Crystal  Symmetry  Method  Remark  ΔH_mix relative to Hf₂V₂C₃N (R-3m) and Zr₂V₂C₃N (R-3m) [meV per atom]
V₄Zr₃HfC₆N₂  Pm  HISS+SOC  doubtful: it includes the strain energy of another functional's geometry  2.161